Calculated properties

rhodium(III) oxide(II), carriers: holes / DFT-HSE06 / hole mass in HSE06 without spin-orbit coupling, in the lightest direction 2.05 mₑ / hole mass in HSE06 without spin-orbit coupling, in the heaviest direction 4.77 mₑ / assured density-of-states mass of the holes in HSE06 without spin-orbit coupling 4.66 mₑ / complexity factor of the holes in HSE06 without spin-orbit coupling 2.5 / assured complexity factor of the holes in HSE06 without spin-orbit coupling 2.0 / least vertical distance from the holes' band to the next, near its edge, in HSE06 without spin-orbit coupling 0.01 eV
cubic germanium telluride, carriers: holes / DFT-HSE06 / hole mass in HSE06 without spin-orbit coupling, in the lightest direction 0.04 mₑ / hole mass in HSE06 without spin-orbit coupling, in the heaviest direction 0.04 mₑ / assured density-of-states mass of the holes in HSE06 without spin-orbit coupling 0.16 mₑ / complexity factor of the holes in HSE06 without spin-orbit coupling 8.8 / assured complexity factor of the holes in HSE06 without spin-orbit coupling 8.7 / least vertical distance from the holes' band to the next, near its edge, in HSE06 without spin-orbit coupling 1.22 eV